With r2SCAN, we obtain for a Ga atom (bonded to 4 O; 3.52 Å from the defect) at an O vacancy holding one H (charge +1; as H on metal; the missing O was bonded to 1 In, 1 Ga and 1 Zn; nearest metals Ga at 1.6 Å, Zn at 2.1 Å, In at 2.5 Å, Zn at 3.0 Å and In at 3.6 Å) in low-density amorphous InGaZnO₄ (5.24 g/cm³) (remark: not checked against measurements; a learned potential made the glass; without the cell's charged background, about 0.2 eV higher per unit of positive charge; with the core hole its sign may differ) an initial-state Ga 1s binding energy relative to the average for gallium in the defect-free film of 0.22 eV and an initial-state Ga 1s core-level binding energy shift relative to the same atom in the defect-free structure of 0.10 eV.